Within DFT-r2SCAN, K2Au2Sn [Fdd2] is found to have a ΔHf of -0.41 eV/atom.
Within r2SCAN+D3, CaF2·5H2O [P1, No. 1] is found to have a volume of 8.7 Å³/atom.
Within r2SCAN+rVV10, ilmenite sodium bismuthate [R-3, No. 148] is found to have a ΔHf of -1.32 eV/atom.
Fe2 H4 Zr1 [I41/a, No. 88] was studied in DFT-r2SCAN, where its ΔHf equals -0.21 eV/atom.
thallium monosulfide (TlS) [C2, No. 5] was studied in DFT-r2SCAN, where its total magnetic moment per atom equals 0.00 Bohr magnetons per atom.
MnOF [P41212] was studied in r2SCAN+rVV10, where its total magnetic moment per atom equals 0.00 Bohr magnetons per atom.
Within r2SCAN+U+rVV10, MnMoTeBr3 [Cmc21] is found to have a ΔHf of -0.64 eV/atom.
Within G0W0 from r2SCAN, Lu2O2(SO4) [C2/c] is found to have a smallest vertical quasi-particle gap at the G₀W₀ level with an r²SCAN reference of 8.14 eV and a difference between the direct and fundamental band gaps (G0W0 from r2SCAN) of 0.06 eV.
Dy2 Mg1 Rh1 [Fm-3m, No. 225] was studied in DFT-r2SCAN, where its volume equals 22.5 Å³/atom.
Bi3 Gd2 K15 [P-3m1, No. 164] was studied in DFT-r2SCAN, where its ΔHf equals -0.23 eV/atom.
Bi1 Po2 Tl1 [R-3m, No. 166] was studied in r2SCAN+rVV10, where its bulk modulus K equals 34 GPa.
Ca1 Na1 Sb1 [P-62m, No. 189] was studied in vdW-DF3-opt2, where its ΔHf equals -0.82 eV/atom.
Within r2SCAN+U, Cd2Mn3O8 [C2/m] is found to have a mass per unit volume of 5.86 g/cm3 and a formation energy with respect to competing phases of -43 meV atom⁻¹.
nickel selenite (NiSeO3) [Pnma, No. 62] was studied in r2SCAN+U, where its total magnetic moment per atom equals 0.00 Bohr magnetons per atom.
Fe3 Hf2 Mn1 [P63/mmc, No. 194] (transition: Curie) was studied in PBE force theorem, Monte Carlo, where its TC from force-theorem Jij equals 654 K.
KBiTe2 [R-3m] was studied in DFT-HSE06, where its ΔHf equals -0.69 eV/atom.